DFT results

Rh2InTe (P21/c) by G₀W₀@HSE06 with spin-orbit coupling => G0W0 class margin 0.01 eV
ScAsS (P4/nmm) by G₀W₀@HSE06 with spin-orbit coupling => G0W0 class margin 1.11 eV
ScAsSe (P4/nmm) by G₀W₀@HSE06 with spin-orbit coupling => G0W0 class margin 1.52 eV
CaSn3Te4 (P4/mmm), start: HSE06 by G₀W₀@HSE06 with spin-orbit coupling => G0W0 class margin 0.22 eV, signed inversion gap at the G0W0 level (negative when bands are inverted) 0.22 eV
MgPt2Ge (Cmcm), start: r²SCAN by G0W0's levels and their symmetry (from r2SCAN, with HSE06's spin-orbit coupling) => G0W0 class margin 0.53 eV
pilsenite (Bi4Te3), start: HSE06 by G₀W₀@HSE06 with spin-orbit coupling => G0W0 class margin 0.11 eV
Ag2MgSnTe4 (I-42m), start: r²SCAN by G0W0's levels and their symmetry (from r2SCAN, with HSE06's spin-orbit coupling) => G0W0 class margin 0.78 eV, signed inversion gap at the G0W0 level (negative when bands are inverted) 0.78 eV
ZrZn2Sn (P4/mmm) by G₀W₀@HSE06 with spin-orbit coupling => G0W0 class margin 1.81 eV
TiZn2Sn (P4/mmm) by G₀W₀@HSE06 with spin-orbit coupling => G0W0 class margin 1.84 eV
Ru2BeGe (Fm-3m) by G₀W₀@HSE06 with spin-orbit coupling => G0W0 class margin 3.12 eV